compound  space group  case  method  calculated electronic band gap [eV]
MgSbAs  I212121  -  HSE12s  1.37
Cu2GeS2Te  Imm2  +2% uniaxial strain along [010], other dimensions held  HSE12s  1.13